Calculated properties

According to harmonic transition-state theory on rev-vdW-DF2, the reaction Rh(acac)2* + O* → Rh(CH3C(O)CHC(CH2)O)(acac)* + OH* on Rh(111) (acac: acetylacetonate) (remark: this method missed its lab check on barriers) has a log10 of the site-normalized forward rate constant in s⁻¹ at unit coverages, 200 °C of 3.7, a log10 of the site-normalized forward rate constant in s⁻¹ at unit coverages, 300 °C of 5.3, a log10 of the site-normalized forward rate constant in s⁻¹ at unit coverages, 400 °C of 6.5 and a log10 of the site-normalized backward rate constant in s⁻¹ at unit coverages, 300 °C of 3.7.
According to ωB97M-V//ωB97X-D3(BJ), the gas-phase dissociation ZnH(SiMe3)⁻ → Zn(SiMe3)⁻ + H (remark: not checked against measurements; the ion is at best metastable) has an energy of dissociation at 0 K of 2.21 eV.
According to ωB97M-V/SMD//B3LYP-D4 with no outer waters, [In(C4H5NO4)(H2O)3]⁺ dissolved in water (octahedral, singlet, ligand bound by 1 amine N and 2 carboxyl O; ligand, in any protonation state: L-aspartate) has a HOMO energy of -10.265 eV, a lowest virtual orbital energy ε_L (possibly a diffuse state) of 0.120 eV, an implicit-solvent free energy of solvation of -539.3 kJ mol⁻¹ and a dipole moment about the center of mass of 24.70 D.
According to ωB97M-V//ωB97X-D3(BJ), the gas-phase dissociation TiF(NMe2)⁺ → TiF + NMe2⁺ (remark: not checked against measurements; unsure, as CCSD(T) disagrees; a ground state's spin is unsure; the ion is taken intact, though it has a lower isomer) has an energy of dissociation at 0 K of 5.77 eV.
At the PBE0-D3(BJ)//ωB97X-D3(BJ) level, gaseous ZnMe2(NMe3) (name: dimethyl(trimethylamine)zinc) (remark: not checked against measurements) shows an IE_v of 8.28 eV and an adiabatic ionization potential of 7.36 eV.
At the DFT (PBEsol) level, polar orthorhombic (Pca21) ZrO2 with Fe on 6.25% of the cation sites and compensating vacancies on 1.56% of the O sites (zero stress, one Zr30Fe2O63 SQS supercell, coherent switching, oxygen moving across the cation planes, Pbcm pathway) (remark: not checked against measurements) shows a barrier height for polarization switching of 117.8 meV per formula unit, a relative energy of the reversed state (initial state = 0, dopants not redistributed) of 4.4 meV per formula unit and a spontaneous polarisation along c, taken as half the switched charge of 67.3 μC/cm².
At the ωB97M-V//ωB97X-D3(BJ) level, MnBr(CO)5⁻(g) → MnBr(CO)4⁻(g) + CO(g) (remark: not checked against measurements) shows an energy of dissociation at 0 K of 0.26 eV.
At the r²SCAN+rVV10 level, Ir adatom on a free-standing GaSe monolayer containing a single top-layer Se vacancy (remark: this method missed its lab check) shows a binding energy at the most stable site, relative to the free atom (positive = bound) of 7.87 eV, a transition-state energy for penetration relative to the free atom of -1.81 eV, a ΔE at the most stable site vs. bulk Ir of -0.29 eV, an energy change on moving one Ir atom from the bulk to the transition state for crossing the sheet of 5.78 eV, a lowest-energy-site energy with respect to an adatom on the pristine monolayer of -6.30 eV and a relative energy of the pass-through transition state (zero: adatom on pristine sheet) of -0.24 eV.
According to PBEsol ΔSCF on HSE06 geometries, a Si atom (bonded to 4 O at 1.60 to 1.62 Å; 4.0 Å from the defect's centre; 2.4 Å into the amorphous SiO2 from the interface) at interstitial H (charge -1; 0.6 Å into the amorphous SiO2 from the interface) in a stack of SiO2 on (111) silicon (remark: atoms' shifts narrowly missed their lab check; one small model of the interface; a lower structure may be missing; the frozen core made Si's shifts 12% too large in test molecules) has a change in the same atom's Si 2p binding energy on introducing the defect of -0.34 eV, a Si 2p initial-state shift referenced to the same atom without the defect of -0.33 eV and a Si 2p ΔBE, final-state part (with defect minus without, same atom) of -0.01 eV.
At the harmonic transition-state theory on optB88-vdW//rev-vdW-DF2 level, the elementary step MoOBr4* + * → MoOBr3* + Br* on Mo3Si(110) with Si termination (remark: the same calculation in rev-vdW-DF2 missed its lab check on barriers) shows a lg(k_fwd/s⁻¹) at 200 °C of 11.5, a lg(k_fwd/s⁻¹) at 300 °C of 11.7, a lg(k_fwd/s⁻¹) at 400 °C of 11.8, a log10 of the site-normalized backward rate constant in s⁻¹ at unit coverages, 300 °C of 5.8 and a common logarithm of the reaction probability per molecule striking the surface from the gas at 300 °C of 0.0.
According to r²SCAN+rVV10, the reaction [C2F3O2]* + Ru(tmm)(CO)3 → [C2F3O2]Ru(tmm)(CO)2* + CO (Ru(tmm)(CO)3 = tricarbonyl(trimethylenemethane)ruthenium) at a full inhibitor layer of CF3COOH (bound by CF3COOH → C2O2F3* + ½ H2; 6.1 per nm²) on clean copper (111) surface (slab cell with a surface area of 1.48 nm²) (remark: not checked against measurements) has a reaction energy with the products still adsorbed, referenced to the separated reactants of 2.24 eV and an overall reaction energy, separated reactants to separated products of 2.37 eV.
At the r2SCAN meta-GGA level, an O vacancy holding one H (charge 0; as H on metal; the missing O was bonded to 3 In and 1 Ga; nearest metals Ga at 1.7 Å, In at 2.0 Å, In at 2.3 Å, In at 2.5 Å and Ga at 3.4 Å) in InGaZnO4 in the amorphous phase (remark: not checked against measurements; a learned potential made the glass; this form is never the stable one in HSE06) shows an In, Ga and H hyperfine-induced ESR width (SD of the full spectrum about its centre) of 46.5 mT, a standard deviation σ of the entire In, Ga and H hyperfine pattern in ESR after removing the nucleus with the largest contribution of 35.4 mT and a participation ratio (PR) of the spin density as a fraction of a roughly 170-atom cell of 0.052.
At the LAK + Boltzmann transport with a constant mean free path level, WNiP (#189) (r2SCAN-optimized geometry) (remark: the same calculation in r2SCAN missed its lab check) shows a Hall carrier concentration n_H at 295 K (from the magnitude of the mean R_H) of 1.42 ×10²² cm⁻³ and a Hall mobility per nm of mean free path at 295 K of 2.79 cm2/V·s.
At the PBEsol ΔSCF on r²SCAN+rVV10 geometries level, a C atom (bonded to 2 O and C) of intact adsorbed EtCOOH on adsorbate-free Ir(111) (coverage = 0.98/nm2) (remark: its lab check passed, but had no case like this) shows an E_B(C 1s) (E_F = 0, calibrated to one experimental line) of 287.50 eV.
According to ωB97M-V//r²SCAN+rVV10 with a CCSD(T) cluster correction, the reaction N-SiH2(NEt2)* + H → N-SiH2(NEtCHMe)* + H2 (hydrogen abstraction by a radical; following N-H* + SiH2(NEt2)2 → N-SiH2(NEt2)* + HNEt2; the grafted Si is bonded to one NH of the surface) on beta-Si3N4 (0001) surface, 6.0 NH2/nm² + 6.0 NH/nm² (lateral cell area of 1.50 nm²) (remark: not checked against measurements; no saddle was found) has a ΔE‡_overall, largest rise from any state to a subsequent one, desorption step included of 0.20 eV.
At the HSE06 + transition-state theory with r²SCAN prefactors level, interstitial H in amorphous In-Ga-Zn oxide (In:Ga:Zn = 4:1:1) (174-atom sample no. 7) (remark: a learned potential made the glass; the activation energy is too high, to judge by measurements; corrected for the glass's own relaxation) shows a log D (base 10, D in cm²/s) for the +1 charge state at 100 °C of -15.5, a log D (base 10, D in cm²/s) for the +1 charge state at 200 °C of -12.5, a log D (base 10, D in cm²/s) for the +1 charge state at 300 °C of -10.5 and a log D (base 10, D in cm²/s) for the +1 charge state at 400 °C of -9.2.